DFT results

| Formula | Space group | Theory | Formation energy from the elements [eV per atom] |
|---|---|---|---|
| NiZnAl | P4_2/mmc, no. 131 | SCAN | -0.39 |